Task: estimate the DFT-LDA result for AuAgF₆ (P312, no. 149).
Answer: calculated direct gap Eg,dir 0.424 eV

Task: estimate the DD-RSH-CAM+SOC result for Mg₂CdZnO₄ (P4̄m2, no. 115).
Answer: calculated direct gap Eg,dir 4.450 eV

Q: What does r2SCAN meta-GGA give for lanthanum lutetium oxide (LaLuO₃) (P6₃/mmc, no. 194)?
A: The calculated direct gap Eg,dir is 3.708 eV.
As measured, LaLuO3 (perovskite, Pnma) has an optical gap of 5.6 eV.

Task: estimate the evGW0@r²SCAN result for FeRu3Ga12 (Amm2).
Answer: calculated direct gap Eg,dir 0.618 eV

Task: estimate the HSE06 hybrid DFT result for rhombohedral cadmium metastannate.
Answer: calculated direct gap Eg,dir 2.871 eV
As measured, CdSnO3 (R-3) has a band gap of 3.07 eV (ilmenite).

Task: estimate the MS1 result for Zr₃Pd₄As₄ (I4̄2m, no. 121).
Answer: calculated direct gap Eg,dir 0.953 eV

Q: What does HSE06 hybrid DFT give for Be₂SnSiP₄ (I4̄, no. 82) (+2% equibiaxial strain in (001))?
A: The calculated direct gap Eg,dir is 1.914 eV.

Q: What does DFT-LDA give for CuC2N3 (Cmcm) (+1% biaxial strain in the (001) plane)?
A: The calculated direct gap Eg,dir is 2.596 eV.

Q: What does HSE06 hybrid DFT give for KAuSe (Cmcm, no. 63)?
A: The calculated direct gap Eg,dir is 2.974 eV.

Q: What does HSE06 hybrid DFT give for MgInBr₂Cl (P4/mmm, no. 123) (ε_[110] = +1%, uniaxial)?
A: The calculated direct gap Eg,dir is 3.553 eV, the strain energy per atom is 0.322 meV per atom and the σ (uniaxial, tension positive) is 0.366 GPa.

Task: estimate the DFT (PBEsol) result for rhombohedral BaBiO3 (R-3) (-0.8% uniaxial strain along [0001]) (remark: doubtful: the gap is so narrow that the bands may be crossed or inverted).
Answer: calculated direct gap Eg,dir 0.984 eV

Task: estimate the HSE06 hybrid DFT result for stannite-type Cu₂HgSiTe₄.
Answer: calculated direct gap Eg,dir 0.838 eV